Computed values

r²SCAN run on Ca2La2Pt3 (R-3m) finished: lanthanum 5d occupation number per atom = 2.3, centre of gravity of the occupied La 5d states with respect to the Fermi energy = -2.51 eV, lanthanum 4f occupation number per atom = 0.2, centre of gravity of the occupied La 4f states with respect to the Fermi energy = -2.65 eV, platinum 5d occupation number per atom = 9.1, centre of gravity of the occupied Pt 5d states with respect to the Fermi energy = -3.35 eV
r²SCAN run on Ca-Pd-Ag-Sn compound CaPdAgSn (F-43m) finished: palladium 4d occupation number per atom = 9.5, centre of gravity of the occupied Pd 4d states with respect to the Fermi energy = -2.75 eV, silver 4d occupation number per atom = 9.8, centre of gravity of the occupied Ag 4d states with respect to the Fermi energy = -5.29 eV, tin 5s occupation number per atom = 1.6, centre of gravity of the occupied Sn 5s states with respect to the Fermi energy = -7.54 eV
r²SCAN run on La-Y-Pd compound LaY3Pd4 (Pm) finished: palladium 4d occupation number per atom = 9.3, centre of gravity of the occupied Pd 4d states with respect to the Fermi energy = -3.41 eV
r2SCAN+rVV10 run on thallium manganese plutonium selenide (TlMnPuSe3) (Cmcm) finished: thallium 6s occupation number per atom = 1.9, VBM-referenced center of mass of the occupied Tl 6s partial DOS = -4.99 eV, thallium 6p occupation number per atom = 0.9, manganese 3d occupation number per atom = 5.3, VBM-referenced center of mass of the occupied Mn 3d partial DOS = -3.34 eV, plutonium 6d occupation number per atom = 2.1
r²SCAN run on BaRuOF4 (Pbcm) finished: fluorine 2p occupation number per atom = 5.7, VBM-referenced center of mass of the occupied F 2p partial DOS = -4.84 eV
r²SCAN run on ordered BaMg0.5Zn0.5 (P4/mmm) finished: barium 5p occupation number per atom = 6.0, centre of gravity of the occupied Ba 5p states with respect to the Fermi energy = -14.17 eV, zinc 3d occupation number per atom = 10, centre of gravity of the occupied Zn 3d states with respect to the Fermi energy = -7.19 eV
r²SCAN run on Hf2RhGa3 (Cm) finished: gallium 4p occupation number per atom = 2.3, centre of gravity of the occupied Ga 4p states with respect to the Fermi energy = -3.54 eV
r²SCAN run on Pd6Ca2As2P3 (I4/mmm) finished: palladium 4d occupation number per atom = 9.3, centre of gravity of the occupied Pd 4d states with respect to the Fermi energy = -3.51 eV, arsenic 4s occupation number per atom = 1.6, centre of gravity of the occupied As 4s states with respect to the Fermi energy = -11.99 eV, arsenic 4p occupation number per atom = 3.8, centre of gravity of the occupied As 4p states with respect to the Fermi energy = -4.36 eV
r²SCAN run on SrPdO5As (C2/c) finished: palladium 4d occupation number per atom = 8.2, VBM-referenced center of mass of the occupied Pd 4d partial DOS = -2.59 eV, arsenic 4s occupation number per atom = 0.5, VBM-referenced center of mass of the occupied As 4s partial DOS = -8.69 eV, arsenic 4p occupation number per atom = 1.2, VBM-referenced center of mass of the occupied As 4p partial DOS = -5.03 eV
r2SCAN+rVV10 run on C20H20N2O8 (P-1) finished: carbon 2p occupation number per atom = 2.7, VBM-referenced center of mass of the occupied C 2p partial DOS = -4.68 eV, hydrogen 1s occupation number per atom = 0.6, VBM-referenced center of mass of the occupied H 1s partial DOS = -5.61 eV, oxygen 2p occupation number per atom = 4.7, VBM-referenced center of mass of the occupied O 2p partial DOS = -2.67 eV
r2SCAN+rVV10 run on CaY2Te3 (Immm) finished: yttrium 4d occupation number per atom = 2.3, tellurium 5s occupation number per atom = 1.7, centre of gravity of the occupied Te 5s states with respect to the Fermi energy = -12.82 eV, tellurium 5p occupation number per atom = 4.8, centre of gravity of the occupied Te 5p states with respect to the Fermi energy = -4.46 eV
r²SCAN run on silver zinc fluoride (Ag3Zn4F12) (Im-3) finished: silver 4d occupation number per atom = 9.6, centre of gravity of the occupied Ag 4d states with respect to the Fermi energy = -1.66 eV, zinc 3d occupation number per atom = 10, centre of gravity of the occupied Zn 3d states with respect to the Fermi energy = -4.16 eV, fluorine 2p occupation number per atom = 5.7, centre of gravity of the occupied F 2p states with respect to the Fermi energy = -4.00 eV